DFT results

Formula; Space group; System; Theory; Remark; Result
Fe7TaO12; P1; -; DFT-r2SCAN; -; ΔE_f -1.9 eV atom⁻¹
orthorhombic RbCrVO3F3; Pnma, No. 62; -; r2SCAN+U; the magnetic order is undecided; magnetization M 0.3 μ_B/atom
(111) monoclinic MnRh2O4 surface; P2/m, No. 10; -; r2SCAN+U; -; specific surface energy 1.2 J m⁻²
(110) tetragonal ordered Hg0.5Zn0.5O surface; I-4m2, No. 119; -; r2SCAN+rVV10; may be polar; specific surface energy 1.3 J m⁻²
trigonal Ge3SeS5; P31m, No. 157; -; r2SCAN+rVV10; -; ΔE_f -0.3 eV atom⁻¹
orthorhombic GaZr6N4; Cmcm, No. 63; -; DFT-r2SCAN; -; "mass density 7.10 g/cm³; E_compound − E_competing phases 46 meV per atom; atomisation energy per atom 6.66 eV atom⁻¹; density of states at the Fermi level 0.43 per eV per atom"
tetragonal K4TeO5; I4, No. 79; -; DFT-r2SCAN; -; cell volume per atom 18 Å³/atom
monoclinic ordered Cs1.5Rb0.5PbGe; C2, No. 5; temperature: 300; r2SCAN+rVV10; -; "maximum directional lattice thermal conductivity at 300 K from the Boltzmann transport equation with r2SCAN 0.20 W/m-K; mean κ_lat at 300 K with no phonon–isotope scattering (r2SCAN phonon BTE) 0.18 W/m-K; τ_4ph⁻¹/τ_tot⁻¹ for heat-carrying modes (r2SCAN-BTE, T = 300 K) 18.8 %; MFP below which phonons contribute 50% of κ_lat at 300 K (r²SCAN, BTE) 8.3 nm; aa component of the lattice thermal conductivity tensor at 300 K (BTE with r2SCAN force constants) 0.17 W/m-K; phonon thermal conductivity along b at 300 K from r²SCAN Boltzmann transport calculations 0.18 W/m-K"